Simulation summary

Compound	Symmetry	Case	Theory	Remark	Result
Ti4AuIn3	P4/mmm, tetragonal	-	r2SCAN	-	DOS near EF (about ±0.2 eV) 0.802 states/eV per atom
NbZrSe2Te2	C2/m	-	optB88-vdW	-	enthalpy of formation -0.9 eV atom⁻¹
Mo3Ga2	P4/mbm	-	WC	doubtful: it includes the strain energy of another functional's geometry	enthalpy of formation 0.1 eV atom⁻¹
MgTiCl6	R-3, rhombohedral	-	vdW-DF3-opt1	-	average volume per atom 22 Å³/atom
Fe2Co2Si	R-3m, rhombohedral	in the unit cell of Fe2Co2Al	PBEsol+DMFT	-	largest persistent d-electron local moment in the paramagnet 2.076 μB; maximum equal-time d-shell moment 2.454 μB
VZnGa2	I-4m2, tetragonal	+2.4% uniaxial strain parallel to [001]	vdW-DF3-opt2	-	average volume per atom 15 Å³/atom
HfTeHI	R3m, rhombohedral	applied [1-100]–[0001] shear of +2.25%	rVV10	-	calculated min. direct gap 1.843 eV
TiSOCl6	P-1, triclinic	biaxial ε∥ = -1%, (001) plane	r2SCAN+D3(BJ)	-	direction-averaged hole mass mh (harmonic mean) 2.473 m_0; energy difference ΔE with respect to the unstrained lattice 0.447 meV/atom; average in-plane normal stress (+ tensile, − compressive) -0.173 GPa
CaLa5S8	I-4	-	PET-OMat-S (machine-learned potential)	-	shear modulus (VRH average) 31.65 GPa; polycrystalline Young's modulus (Hill) 82.06 GPa; single-crystal elastic constant C11 124.4 GPa; single-crystal elastic constant C12 35.23 GPa; single-crystal elastic constant C13 41.53 GPa; single-crystal elastic constant C33 119.0 GPa
Nb6Pd3Au	Amm2, orthorhombic	-	r2SCAN	-	enthalpy of formation -0.3 eV atom⁻¹
MnNi3Ga2	P-3m1, trigonal	↑↑ spin arrangement	AM05	-	net magnetic moment μ 0.6 Bohr magnetons per atom
In2Al4P3Sb3	P3m1, trigonal	-	r2SCAN	-	average volume per atom 27 Å³/atom
SnBr2	P42/mnm, tetragonal	-	HSE06	doubtful: it includes the strain energy of another functional's geometry	relative energy E_rel (reference: Pnma structure) 12.19 meV/atom
Ba2PtNiSb2	P-6m2, hexagonal	-	PBEsol	-	K0 61 GPa
Ba2Ca4TiO8	I4/mmm, tetragonal	-	PBEsol	-	photon energy at which the absorption coefficient reaches 10 μm⁻¹ 3.502 eV; 589 nm reflectivity 14.13 %; 589 nm refractive index 2.204; k at 589 nm 0.000; 193 nm refractive index 2.224; k at 193 nm 0.912
ZrVSi2O7	C2, monoclinic	ferromagnetic (001) sheets with alternating magnetization	r2SCAN	-	net magnetic moment μ 0.0 Bohr magnetons per atom
PtSe	R-3m, rhombohedral	-	SCAN	doubtful: it includes the strain energy of another functional's geometry	enthalpy of formation -0.4 eV atom⁻¹
Mo6W5Ru	Immm, orthorhombic	-	PET-OMat-S (machine-learned potential)	-	K0 267 GPa
MnFe2Al3	Cmmm, orthorhombic	under 8 GPa pressure	OFR2	-	net magnetic moment μ 0.5 Bohr magnetons per atom
CsB3S5	P1, triclinic	-3% uniaxial strain parallel to [100]	r2SCAN	-	energy difference ΔE with respect to the unstrained lattice 3.914 meV/atom; uniaxial stress (tension positive) -1.687 GPa
CaSnCd2O4	Aem2	-	HSE06	-	calculated band gap 0.9 eV
Al4CO4	Cmc21, orthorhombic	-	LDA	-	calculated min. direct gap 3.895 eV
MgPtNiIn	F-43m, cubic	-1% uniaxial strain parallel to [111]	PBEsol	-	average volume per atom 15 Å³/atom
chalcopyrite AgGaS2	I-42d	+3.6% biaxial strain in the (100) plane, other dimensions held	PET-MAD-S 1.6+D3(BJ) (machine-learned potential)	-	energy difference ΔE with respect to the unstrained lattice 21.64 meV/atom; average in-plane normal stress (+ tensile, − compressive) 4.236 GPa
C26H8I2F14N2O4	P-1	-	r2SCAN+D4	doubtful: it includes the strain energy of another functional's geometry	enthalpy of formation -0.7 eV atom⁻¹
PtCuPTe2	Cmc21	-	MACE-MPA-0 (machine-learned potential)	-	average volume per atom 22 Å³/atom
Cd3GeS3Te	Amm2	-	HSE06	-	photon energy at which the absorption coefficient reaches 10 μm⁻¹ 2.610 eV; 589 nm reflectivity 27.02 %; 589 nm refractive index 3.164; k at 589 nm 0.057; 193 nm refractive index 1.872; k at 193 nm 1.731
Pb2SnTiO6	P4/mmm	-	rSCAN	-	calculated band gap 2.2 eV
Au3InSn3	R-3	-	r2SCAN-L	-	DOS near EF (about ±0.4 eV) 0.423 states/eV per atom
Li2MoS4	Fd-3m, cubic	-	PET-OMAD-S (machine-learned potential)	-	K0 41 GPa
MgIrRhAl	F-43m, cubic	biaxial ε∥ = +2%, (001) plane	LDA	-	DOS near EF (about ±0.2 eV) 0.271 states/eV per atom; mean magnitude of the group velocity on the Fermi surface 9.083 10⁵ m/s; energy difference ΔE with respect to the unstrained lattice 11.91 meV/atom; average in-plane normal stress (+ tensile, − compressive) 6.923 GPa
La3Pd4Ag4	Immm, orthorhombic	-	OFR2	-	DOS near EF (about ±0.4 eV) 0.484 states/eV per atom